Computed values

monoclinic Ta₄Ru₅Ag (C2/m) | DFT-PBEsol | electronic density of states near the Fermi level (within about 0.2 eV): 0.586 states/eV per atom | G_Hill: 92.03 GPa | Young's modulus (Voigt–Reuss–Hill average): 246.1 GPa | Hill-averaged Poisson ratio: 0.337 | polycrystalline longitudinal sound velocity: 5.104 km s⁻¹ | polycrystalline shear wave velocity: 2.530 km s⁻¹
elpasolite Cs₂KCrF₆ | DFT-r2SCAN | electron band mass: 2.79 m₀
orthorhombic Na₂UO₄ (sodium monouranate) (Pbam), +1.5% shear strain between [010] and [100] | DFT-PBEsol (remark: without LO-TO splitting) | maximum zone-center phonon frequency (no LO-TO splitting): 747 cm^-1
cubic Ba₂WGaO₆ (Fm-3m) | DFT-r2SCAN | volume per atom: 13.0 A^3/atom